DFT results

At the r2SCAN meta-GGA level, Zn2HgMg2Se5 (space group I-4m2, No. 119) shows a CBM effective mass of 0.15 m_0.
At the r2SCAN meta-GGA level, Ba2SnP2 (space group P21/c) shows a CBM effective mass of 0.55 m_0.
According to r2SCAN meta-GGA, BeMgSi2AsP3 (space group P1, No. 1) has a CBM effective mass of 0.38 m_0.
At the DFT-LDA level, NiMn2O8 (space group P-3, No. 147) (remark: doubtful: the gap is so narrow that the bands may be inverted) shows a CBM effective mass of 1.77 m_0.
According to r2SCAN meta-GGA, Li3Ta2NbCo3Al3 (space group Imm2) (remark: doubtful) has a CBM effective mass of 0.36 m_0.
According to AM05, RbCsTe3 (space group Cmc21, No. 36) has a CBM effective mass of 0.50 m_0.
According to DFT (PBEsol), Na5HCl4 (space group C2/m, No. 12) has a CBM effective mass of 0.67 m_0.
At the r2SCAN meta-GGA level, CaSr3Ba2O6 (space group C2, No. 5) (remark: doubtful) shows a CBM effective mass of 0.52 m_0.
At the DFT-LDA level, InSc2Y3N6 (space group C2/m, No. 12) (remark: doubtful) shows a CBM effective mass of 0.30 m_0.
According to BEEF-vdW, Sb4TeSe5 (space group Cm) has a CBM effective mass of 0.19 m_0.
At the rVV10 level, Sn3Zr2S7Se3 (space group Cm, No. 8) shows a CBM effective mass of 1.03 m_0.
At the r2SCAN+D3(BJ) level, Ca2Ag2Te2ICl (space group C2/m) shows a CBM effective mass of 0.33 m_0.
At the mTASK level, Al4PAs2Sb (space group I-4) shows a CBM effective mass of 0.28 m_0.
At the r2SCAN+rVV10 level, CoAgF4 (space group Cmmm, No. 65) (remark: not the ground state; doubtful) shows a CBM effective mass of 3.29 m_0.
At the EV93 level, anti-K2NiF4-type Ca4As2O shows a CBM effective mass of 0.30 m_0.
According to HSE06 hybrid DFT, a two-dimensional (2D) nanosheet of GaYI4 (space group C2/m, No. 12) (layer count 2) (remark: doubtful: the result may have an error that comes from the set-up or the analysis) has a CBM effective mass of 0.64 m_0.
According to TASK, a sheet of InSb3S6 (space group Cmc21) (1 layer) has a CBM effective mass of 0.38 m_0.
According to r2SCAN meta-GGA, Sn2Ge3STe4 (space group Cm) has a CBM effective mass of 0.24 m_0.
At the DFT (PBEsol) level, Cs4Co2SeS3F2 (space group Cm) (remark: doubtful) shows a CBM effective mass of 1.99 m_0.
At the r2SCAN-L level, Cs2SiH2F4 (space group C2/m) shows a CBM effective mass of 0.78 m_0.
At the DFT (PBEsol) level, Zn2BeSTe2 (space group P63mc, No. 186) shows a CBM effective mass of 0.16 m_0.
At the optB88-vdW level, Al4InP2Sb3 (space group Cm, No. 8) (remark: doubtful) shows a CBM effective mass of 0.34 m_0.
At the TASK level, Ca2SCl2 (space group R-3m, No. 166) shows a CBM effective mass of 0.91 m_0.
According to DFT (PBEsol), Zn4Cd2STe5 (space group Cm, No. 8) has a CBM effective mass of 0.08 m_0.
At the HSE06 hybrid DFT level, SnPd4Zr4GeSi2 (space group Pm, No. 6) shows a CBM effective mass of 0.55 m_0.
At the DFT (PBEsol) level, Al2Ga3NP4 (space group Cm, No. 8) shows a CBM effective mass of 0.15 m_0.
At the DFT (PBEsol) level, NbTaN2 (space group Imm2, No. 44) shows a CBM effective mass of 0.45 m_0.
According to HSE12s, a two-dimensional (2D) nanosheet of CdBr2 (space group R-3m, No. 166) (layer count 2) has a CBM effective mass of 0.32 m_0.
According to optB88-vdW, Al3In2P5 (space group R3m, No. 160) has a CBM effective mass of 0.36 m_0.
According to r2SCAN meta-GGA, Al2Ga3N2P3 (space group I-4m2, No. 119) has a CBM effective mass of 0.16 m_0.
At the r2SCAN meta-GGA level, Ag2ZnIn2S5 (space group Cm) shows a CBM effective mass of 0.14 m_0.
At the DFT-LDA level, a two-dimensional (2D) nanosheet of Bi2STeI2 (space group Pm, No. 6) (layer count 3) shows a CBM effective mass of 0.22 m_0.